Calculated properties

With transition-state theory on r²SCAN+rVV10, we obtain for bis(ethylcyclopentadienyl)ruthenium adsorbed on a full inhibitor layer of chlorotrimethylsilane (bound by SiMe3Cl → SiC3H8Cl* + ½ H2; 1.9 per nm²) on bare ruthenium(0001) (supercell area 1.57 nm², p_gas = 10 Pa) (remark: not checked against measurements; with estimated vibrations) a log10 of the equilibrium fractional coverage by the intact molecule, ignoring reactions (250 °C) of -1.6.
Calculations on MoO2Br2 adsorbed on a full inhibitor layer of (dimethylamino)trimethylsilane (bound by SiMe3(NMe2) + H* → SiC3H9* + C2H7N; 2.8 per nm²), less one molecule per cell, on amorphous SiO2 surface with an OH density of 4.1 nm⁻² (supercell area 1.45 nm², p_gas = 10 Pa) with transition-state theory on optB88-vdW//r²SCAN+rVV10 (remark: not checked against measurements; one patch of a glass that a learned potential made; the slab has a lower form; with estimated vibrations) yield a log10 of the equilibrium fractional coverage by the intact molecule, ignoring reactions (400 °C) of -8.8.